First-principles data

With DFT (r2SCAN), we obtain for Mg(i) migration in SiO2 (α-quartz, q=+2) (remark: this method missed its lab check) a migration energy barrier in the [0 0 1] direction of 0.12 eV.
With r²SCAN with HSE06 band edges, we obtain for a tantalum-for-molybdenum substitution (TaMo) in monoclinic Mo3BaO10 (P21/c) (4e Wyckoff site, (x, y, z) = (0.33, 0.65, 0.63)) (remark: further charges may be stable) a charge-state transition level (2+/+) referenced to the VBM of 1.17 eV, a charge-state transition level (2+/+) under the CBM of 2.59 eV, a charge-state transition level (+/-) referenced to the VBM of 1.38 eV and a charge-state transition level (+/-) under the CBM of 2.39 eV.